Calculated properties

optB86b-vdW on r2SCAN geometries gives solute Be atoms in MoSi2 (moly disilicide) (space group I4/mmm, #139) (chemical-potential range limited by precipitation of the pure elements or by vacancies forming spontaneously, without other compounds as competing phases) (remark: the same calculation in r2SCAN missed its lab check; may not be converged with the cell's size; this route is in doubt) an equilibrium activation energy for diffusion by the Si vacancy mechanism, relative to its most stable site (Mo-rich limit) of 2.55 eV and a Si-rich equilibrium activation enthalpy of diffusion via V_Si, with its most stable site as the zero of energy of 3.24 eV. RPBE on r2SCAN geometries gives solute Ag atoms in TiSi2 (titanium disilicide) (space group Cmcm, #63) (chemical-potential range limited by precipitation of the pure elements or by vacancies forming spontaneously, without other compounds as competing phases) (remark: the same calculation in r2SCAN missed its lab check) an equilibrium activation energy for diffusion by the Si vacancy mechanism, relative to its most stable site (Ti-rich limit) of 0.85 eV and a Si-rich equilibrium activation enthalpy of diffusion via V_Si, with its most stable site as the zero of energy of 1.54 eV. PBEsol on r2SCAN geometries predicts that solute Cd atoms in IrSi (iridium monosilicide) (space group Pnma, #62) (chemical-potential range limited by precipitation of the pure elements or by vacancies forming spontaneously, without other compounds as competing phases) (remark: the same calculation in r2SCAN missed its lab check; this route is in doubt) has an equilibrium activation energy for diffusion by the Si vacancy mechanism, relative to its most stable site (Ir-rich limit) of 3.20 eV and a Si-rich equilibrium activation enthalpy of diffusion via V_Si, with its most stable site as the zero of energy of 7.14 eV. PBEsol on r2SCAN geometries predicts that dissolved Li in TiSi (space group Pnma) (rich limits set by the pure elements or spontaneous vacancies, ignoring other compounds) (remark: the same calculation in r2SCAN missed its lab check) has an equilibrium activation energy for diffusion by the Si vacancy mechanism, relative to its most stable site (Ti-rich limit) of 3.72 eV and a Si-rich equilibrium activation enthalpy of diffusion via V_Si, with its most stable site as the zero of energy of 7.31 eV. optB86b-vdW on r2SCAN geometries gives solute Zn atoms in RuSi (ruthenium monosilicide) (space group Pm-3m, #221) (chemical-potential range limited by precipitation of the pure elements or by vacancies forming spontaneously, without other compounds as competing phases) (remark: the same calculation in r2SCAN missed its lab check; may not be converged with the cell's size; this route is in doubt) an equilibrium activation energy for diffusion by the Si vacancy mechanism, relative to its most stable site (Ru-rich limit) of 1.99 eV and a Si-rich equilibrium activation enthalpy of diffusion via V_Si, with its most stable site as the zero of energy of 2.59 eV. PBEsol on r2SCAN geometries predicts that solute Ca atoms in NiSi (nickel monosilicide) (space group Pnma, #62) (chemical-potential range limited by precipitation of the pure elements or by vacancies forming spontaneously, without other compounds as competing phases) (remark: the same calculation in r2SCAN missed its lab check; this route is in doubt) has an equilibrium activation energy for diffusion by the Si vacancy mechanism, relative to its most stable site (Ni-rich limit) of 1.64 eV and a Si-rich equilibrium activation enthalpy of diffusion via V_Si, with its most stable site as the zero of energy of 2.82 eV. RPBE on r2SCAN geometries predicts that dissolved Cd in CoSi2 (space group Fm-3m) (rich limits set by the pure elements or spontaneous vacancies, ignoring other compounds) (remark: the same calculation in r2SCAN missed its lab check; this route is in doubt) has an equilibrium activation energy for diffusion by the Si vacancy mechanism, relative to its most stable site (Co-rich limit) of 2.15 eV and a Si-rich equilibrium activation enthalpy of diffusion via V_Si, with its most stable site as the zero of energy of 2.77 eV.